Task: estimate the PBEsol result for cubic Ca₂Ag₆B (space group Fm3̄m).
Answer: magnetic moment per atom 0.00 μB per atom

Task: estimate the PBEsol result for Ca3YO4 (space group I4/mmm) (wavelength: 633, thickness: 10).
Answer: a* 54, b* (yellowness/blueness) 66, chroma 85, solar absorption efficiency of a flat surface 42 %, visible light transmittance of a film 10 nm thick 97 % and width of the hyperbolic energy window 0.00 eV

Task: estimate the AMSET without the carriers' screening of phonons (r2SCAN's bands fitted to HSE06's, with spin-orbit coupling) result for monoclinic SrLa₂C₆ (space group P2₁).
Answer: electron mobility at 900 K (AMSET) 6 cm²/Vs, (S²σ)_max (n-type, T = 900 K, AMSET) 8.8 μW/(cm K²), thermoelectric power from AMSET for 10¹⁹ electrons/cm³ at 900 K -464 μV/K, maximum figure of merit zT under electron doping at 900 K using an assumed lattice thermal conductivity 0.57, AMSET-calculated n-type mobility at 900 K along the axis with the second-highest mobility 6 cm²/Vs and polar optical phonon scattering rate of electrons in the pure crystal at 900 K 362.1 per ps

Q: What does r2SCAN give for tetragonal Ti₆Fe₇ (space group I4/mmm)?
A: The bulk modulus B_0 is 173 GPa.

Task: estimate the r2SCAN result for rhombohedral Ga₇N₆ (space group R3m).
Answer: photon-energy span of the optically clear window above the lowest-lying plasmon mode 0.00 eV, width of the hyperbolic energy window 0.85 eV, chroma 12, color coordinate L* 43, a* -1 and b* (yellowness/blueness) -12

Q: What does r2SCAN+rVV10 give for tetragonal ordered Hg₀.₅Zn₀.₅BeTe₂ (space group I4̄)?
A: The volumetric mass density is 6.23 g cm⁻³, the energy above the lowest-energy combination of other phases is 15 meV per atom and the cohesive energy per atom is 2.90 eV atom⁻¹.

Q: What does r2SCAN give for orthorhombic Sc₄AsTe₃ (space group Cmmm)?
A: The average volume per atom is 24.3 A^3/atom.

Task: estimate the Ziman's formula (on r2SCAN's electron-phonon coupling, with PBEsol's spin-orbit correction) result for tetragonal Ta₃B₂ (space group P4/mbm).
Answer: temperature coefficient of the phonon-limited resistivity at 300 K (r2SCAN, with any spin-orbit correction) 0.418 % per K

Q: What does r2SCAN give for PtCu4 (space group I4/m)?
A: The √⟨v_F²⟩ is 8.37 10⁵ m/s, the a-axis plasma frequency is 6.75 eV, the plasma frequency ω_p along b is 6.75 eV and the c-axis plasma frequency is 6.53 eV.

Q: What does r2SCAN+D4 give for Ge2TeI2 (space group R-3m)?
A: The volumetric mass density is 5.44 g cm⁻³ and the energy above the lowest-energy combination of other phases is 38 meV per atom.

Task: estimate the r2SCAN result for the (10-11) surface of CaZn2OS2 (space group P3m1).
Answer: γ_surf 0.88 J/m^2

Task: estimate the r2SCAN result for tetragonal MgInGa₂ (space group P4/mmm).
Answer: average volume per atom 20.1 A^3/atom

Task: estimate the Meep, on r2SCAN+D4 with the gap of HSE06 result for orthorhombic La₂HPO₂ (space group Cmcm).
Answer: wire-grid polarizer extinction ratio at 193 nm 37.2 dB and TM transmittance of the wire-grid polarizer at 193 nm 23 %

Q: What does HSE06 give for cubic Y₄C₃ (space group I4̄3d)?
A: The average volume per atom is 17.4 A^3/atom.

Q: What does r2SCAN give for rhombohedral NaBiS₂ (space group R3̄m)?
A: The volumetric mass density is 5.15 g cm⁻³, the energy above the lowest-energy combination of other phases is -95 meV per atom and the cohesive energy per atom is 3.20 eV atom⁻¹.

Task: estimate the HSE06 result for monoclinic RbMgAsO₄ (space group P2₁/m).
Answer: calculated smallest valence-to-conduction band separation at the same k-point 5.58 eV, volumetric mass density 3.21 g cm⁻³ and energy above the lowest-energy combination of other phases 29 meV per atom